DFT results

Task: estimate the transition-state theory on r²SCAN+rVV10 result for ZrCl4 adsorbed on a full inhibitor layer of aniline (bound by aniline → C6H6N* + ½ H2; 4.5 per nm²), less one molecule per cell, on bare TiN(100) (1.78 nm² cell, gas at 10 Pa) (remark: not checked against measurements; its electronic state is in doubt; with estimated vibrations).
Answer: log10(θ) at adsorption-desorption equilibrium for the intact molecule, 250 °C, reactions ignored -0.2

Task: estimate the transition-state theory on rev-vdW-DF2//r²SCAN+rVV10 result for MoCl5 adsorbed on a full inhibitor layer of (dimethylamino)trimethylsilane (bound by SiMe3(NMe2) → SiC5H14N* + ½ H2; 2.0 per nm²) on bare Cu(100) (1.01 nm² cell, gas at 10 Pa) (remark: not checked against measurements; the adsorbed precursor is ionized, so this holds only at about one per cell; with estimated vibrations).
Answer: log10(θ) at adsorption-desorption equilibrium for the intact molecule, 400 °C, reactions ignored -3.0

Q: What does transition-state theory on optB88-vdW//r²SCAN+rVV10 give for H2 adsorbed on amorphous HfO2 with 6.7 OH per nm², carrying the product of Mo(cht)(CO)3 → Mo(cht)(CO)2* + CO (1.19 nm² cell, gas at 10 Pa) (remark: not checked against measurements; one patch of a glass that a learned potential made; the precursor's own reaction is doubtful; the reference surface relaxed to a lower form)?
A: The log10(θ) at adsorption-desorption equilibrium for the intact molecule, 250 °C, reactions ignored is -7.7.

Q: What does transition-state theory on rev-vdW-DF2//r²SCAN+rVV10 give for HfCl4 adsorbed on a full inhibitor layer of octylphosphonic acid (bound by OctPO3H2 + OH* → PC8H18O3* + H2O; 4.1 per nm²) on amorphous SiO<sub>2</sub> with 4.1 OH/nm² (1.45 nm² periodic slab, gas held at 10 Pa) (remark: not checked against measurements; one patch of a glass that a learned potential made; the slab has a lower form; with estimated vibrations)?
A: The log10(θ) at adsorption-desorption equilibrium for the intact molecule, 250 °C, reactions ignored is -9.3.